We ran PBEsol on Mn at the Σ5 (310)[001] symmetric tilt grain boundary of Cu (fcc) (occupying Cu lattice sites, 1.24 solutes per nm²) and found that its magnetic moment of the Mn solute is 3.86 μB.